DFT results

A sheet of gamma-In2S3 in P-3m1 (3 layers) was studied in PBE+D3(BJ), where its electron affinity equals 5.98 eV.
Measurements on MgO (Fm-3m) find an electron affinity of 1.2 eV. Within LDA, a (110) slab of magnesia (MgO) in F4̄3m, #216 (film thickness 11.2 Å) is found to have an electron affinity of 2.87 eV.